First-principles data

r2SCAN+rVV10 predicts that a surface Ru atom (bonded to 6 Al and 4 Ru, and to Cl of the adsorbate; 0.1 Å above the adsorbate-free surface's top heavy atom; one of 2 alike) beside intact adsorbed SiMeCl3 on clean RuAl(110) slab (θ = 1.00 nm⁻²) (remark: at best metastable, as a reacted form is lower) has a length of the shortest ruthenium–aluminum bond of 2.58 angstrom, a longest Ru–Al bond of 2.62 angstrom, a Ru-Ru bond length (min) of 2.97 angstrom, a maximum Ru–Ru bond length of 3.04 angstrom and a surface–adsorbate Ru–Cl bond length of 2.61 angstrom.